Computed values

HSE06 on r2SCAN geometries gives an O atom (bonded to 4 In; 2.68 Å from the defect) at interstitial H (charge -1; as H on metal; nearest metals In at 1.8 Å, In at 1.9 Å, In at 3.0 Å, In at 3.1 Å and In at 3.1 Å) in amorphous oxide of In and Ga in the atomic ratio 3:1 (remark: such values missed their lab check; a learned potential made the glass; usually not the lowest form at this charge) a quadrupole coupling C_Q of ¹⁷O of 2.95 MHz. RPBE ΔSCF on r2SCAN+rVV10 geometries gives a surface Ti atom (bonded to 5 N, and to Ga of the adsorbate; level with the adsorbate-free surface's top heavy atom) beside the adsorbed product of the step GaMe3 → GaMe2* + Me* on pristine TiN(100) (adsorption density 0.86 nm⁻²) (remark: its lab check passed, but had no case like this; the program warned about the relaxation's electronic state; its calibration, in a metal, may not carry over; the product may have lower forms) a core-level Ti 2p3/2 binding energy (from the Fermi level, calibrated to one measured line) of 454.71 eV. rev-vdW-DF2 with HSE06 band edges gives Bi substituting for Al in Al₈SbAs₇ in No. 216 (ordered alloy, 16e Wyckoff site, 4-fold As coordination, average bond length 2.48 Å, chemical potentials of the pure elements) (remark: not checked against measurements) a formation energy with Fermi level in mid gap of 2.30 eV and a most stable charge with Fermi level in mid gap of 0.00 e. ωB97M-V//ωB97X-D3(BJ) predicts that the gas-phase protolysis NiCp(NO) + N₂H₄ → Ni(NH₂NH)(NO) + CpH (remark: this method missed its lab check on activation energies; spin-contaminated) has an activation enthalpy at 298 K (from separated reactants, singlet path) of 138.8 kJ/mol. HSE06 ΔSCF on r2SCAN+rVV10 geometries gives an N atom (in C8H25HfN4; bonded to H, 2 C and Hf; donating an H bond to O) of reacted Hf(NMe2)4 (turned into C8H25HfN4 (with H from the slab, on N and O)) on aminated (001) surface of monoclinic HfO₂ with 3.8 bridging NH₂ and 3.8 bridging OH groups per nm² (adsorption density 0.95 nm⁻²) (remark: its lab check passed, but had no case like this; the surface is metastable, as it has a lower form; other products may be lower) a core-level N 1s binding energy (from the vacuum level of the adsorbate-free surface, calibrated to one measured line) of 404.03 eV. r2SCAN+rVV10 gives the reaction O-H* + AlMe3 → O-AlMe2* + CH4 (first ligand exchange) on Si(111), with one OH on each top Si atom (simulation cell of area 1.15 nm²) (remark: its k-points omit Γ, so the gap may be too wide) a highest occupied level of the slab (before the step, relative to vacuum) of -4.56 eV, a lowest unoccupied level of the slab (before the step, relative to vacuum) of -3.25 eV and a highest occupied level of the slab (after the step, with any gaseous product gone, relative to vacuum) of -4.94 eV. r2SCAN meta-GGA gives W₅Si₃ in No. 140 (W₅Si₃-type phase, under pure shear stress on (110) along [11̄1]) a distance between the W-Si neighbours that the load stretches most (at 17.5% shear strain) of 2.901 Å, a distance between the W-Si neighbours that the load stretches most (at 21% shear strain) of 2.995 Å, a distance between the W-Si neighbours that the load stretches most (at 22.8% shear strain) of 3.065 Å and a distance between the W-Si neighbours that the load stretches most (at 24.5% shear strain) of 3.153 Å. rev-vdW-DF2 predicts that an interstitial H atom beneath the Pd(111) surface (weakest-bound of 6 H_ads per cell (10.1 nm⁻²) taken to its lowest-energy H_sub site ≤ 2.15 Å deep, the rest remaining H_ads) (remark: this method missed its lab check on pure metals) has an energy relative to H on the surface of 0.39 eV.